Simulation summary

## LaSO (space group Cmce), -0.75% strain applied along the [100] axis
DFT-r2SCAN results
lowest zone-center optical phonon frequency (negative if imaginary): 108.1 cm-1

## YLuAl2O6 (space group P-3m1), (0001) plane strained biaxially by -3.6%
MACE-MPA-0 (machine-learned potential) results
lowest zone-center optical phonon frequency (negative if imaginary): 92.84 cm-1

## TiAl (space group P-6m2)
PET-OMat-S (machine-learned potential) results
lowest zone-center optical phonon frequency (negative if imaginary): 198.3 cm-1

## ordered InP0.5As0.5 (space group P-4m2)
PET-OMAD-S (machine-learned potential) results
lowest zone-center optical phonon frequency (negative if imaginary): 57.89 cm-1

## germania (space group R32)
DFT-PBE results
lowest zone-center optical phonon frequency (negative if imaginary): -72.18 cm-1

## Ru4GeSi (space group P-6m2)
MACE-MPA-0 (machine-learned potential) results
lowest zone-center optical phonon frequency (negative if imaginary): -93.23 cm-1

## In4GaB3N8 (space group P3m1)
PET-OMAD-S (machine-learned potential) results
lowest zone-center optical phonon frequency (negative if imaginary): -177.5 cm-1

## ordered Si0.5Ge0.5 (space group Imm2), +2% biaxial strain parallel to (001), zero out-of-plane strain
SevenNet-0 (machine-learned potential) results
lowest zone-center optical phonon frequency (negative if imaginary): 71.37 cm-1